Computed values

With r2SCAN meta-GGA, we obtain for CaPtBr₆ (space group R3̄, rhombohedral) a lowest optical phonon at the zone centre (negative if imaginary) of 65.42 cm⁻¹.